First-principles data

compound, space group, theory, remark, result
HgFeAl4O8, F-43m, PBE, doubtful: it includes the strain energy of another functional's geometry, formation enthalpy -2.41 eV atom⁻¹
niobium titanium oxide (NbTiO4), I-4m2, PBE, -, calculated density 4.508 g/cm3; mean nearest-neighbour distance 2.006 angstrom; lattice parameter a 3.925 angstrom; c-axis lattice parameter 9.791 angstrom; mean Nb-site bond distance (CN = 6) 2.011 angstrom